Simulation summary

the electron-impact fragmentation of BHI gas into the cation BI⁺ and the atomic anion H⁻ was studied in PBE0-D3(BJ)//ωB97X-D3(BJ) (remark: not checked against measurements), where its thermodynamic threshold energy at 0 K equals 11.53 eV.
Within r2SCAN-D4//ωB97X-D3(BJ), the gas-phase dissociative ionization e⁻ + SiMe(OH) → SiMe⁺ + OH + 2 e⁻ (remark: not checked against measurements) is found to have a thermodynamic threshold energy at 0 K of 12.26 eV.
Within r2SCAN-D4//ωB97X-D3(BJ), InF2⁻ formation by electron attachment to gas-phase InF2Br with loss of a neutral bromine atom (remark: not checked against measurements) is found to have a thermodynamic threshold energy at 0 K of 0.06 eV.
the electron-attachment-induced cleavage of vapor-phase SnCl2(CO) into neutral SnCl(CO) and the atomic chlorine anion was studied in B2GP-PLYP-D3(BJ)//ωB97X-D3(BJ) (remark: not checked against measurements), where its thermodynamic threshold energy at 0 K equals 0.38 eV.